{"formula": "monoclinic HfO₂", "sg": "P2₁/c, #14", "case": "Nb-F pair (NbHf–FO), charge +1, spin 1/2, on the O site with 3 Hf at a mean 2.08 Å, about C1 symmetry, nucleus: Hf with 7 O at 2.03 to 2.28 Å, 3.35 Å from the atom with the most spin", "xc": "HSE06", "site spin magnetisation (Voronoi-cell integration) [electrons]": 0.002, "d-projected spin magnetization within the atom's PAW sphere [electrons]": 0.001}
{"formula": "hexagonal La₂O₃", "sg": "P3̄m1, #164", "case": "vacancy-Zr pair (VO–ZrLa), charge +2, spin 1/2, on the O site with 4 La at a mean 2.39 Å, about C3v symmetry, nucleus: La with 6 O at 2.36 to 2.65 Å, with the most spin, mean of 3 alike", "xc": "r²SCAN on HSE06 geometries", "site spin magnetisation (Voronoi-cell integration) [electrons]": 0.197}